According to PET-OMat-S (machine-learned potential), W₂MoSi₆ (C222) ((001)-plane biaxial strain: -2%) has an E_strained − E_unstrained of 12.77 meV/atom and a half-trace of the in-plane stress tensor (compression negative) of -7.945 GPa.